First-principles data

r²SCAN+rVV10 run on wurtz-stannite Li2CdGeO4 finished: mass density = 4.77 g cm⁻³, decomposition energy ΔEd (compound minus competing phases) = -2 meV/atom, energy of cohesion = 4.47 eV per atom
r²SCAN+rVV10 run on Li2Ba2ThS5 (C2/m) finished: net spin moment = 0.0 μB per atom
r2SCAN run on GdZnTl (P63/mmc) (remark: the magnetic order is undecided) finished: net spin moment = 2.5 μB per atom
phonons alone in PBEsol, at 300 K run on TcAl (P4/nmm, No. 129) finished: electron mean free path λ (300 K) = 29.4 nm
r2SCAN run on Cs2Mg3SnP4 (Ibam, No. 72), temperature: 300 finished: max. principal κL (300 K, BTE, r2SCAN) = 2.68 W m⁻¹ K⁻¹, r2SCAN-BTE orientationally averaged lattice thermal conductivity at 300 K in the isotopically pure limit = 2.06 W m⁻¹ K⁻¹, four-phonon contribution to the total scattering rate of heat-carrying phonons at 300 K (BTE, r2SCAN) = 15.1 %, thermal-conductivity-weighted median phonon mean free path at 300 K from r2SCAN BTE calculations = 14.2 nm, κph,a (300 K, r2SCAN BTE) = 2.68 W m⁻¹ K⁻¹, phonon thermal conductivity along b at 300 K from r²SCAN Boltzmann transport calculations = 2.58 W m⁻¹ K⁻¹
r²SCAN+rVV10 run on YCo2B2 (I4/mmm, No. 139) finished: formation energy per atom = -0.5 eV per atom
PBEsol run on Zr3O (R-3c, No. 167) finished: net spin moment = 0.0 μB per atom
r²SCAN+rVV10 run on La4Pt2Bi (Cmcm, No. 63) finished: average volume per atom = 32 Å^3/atom
r2SCAN run on AgCuCdSnS4 (I-4, No. 82) finished: formation energy per atom = -0.5 eV per atom
r2SCAN run on RaNb8O14 (Pbam, No. 55) finished: formation energy per atom = -2.8 eV per atom
r2SCAN run on Y2AsS (R-3m, No. 166) finished: transport spin polarisation Pt (negative for minority spin) = 0.00 %, minimum plasma frequency over all directions = 4.73 eV, maximum plasma frequency over all directions = 5.30 eV, resistivity–mean free path product = 17.5 10⁻¹⁶ Ω m², ρλ figure of merit along the optimum axis = 15.3 10⁻¹⁶ Ω m², ρλ along the worst axis = 18.9 10⁻¹⁶ Ω m²
r2SCAN run on Ca2Zn7Ga (Amm2) finished: shear elastic modulus = 27 GPa, Young modulus = 71 GPa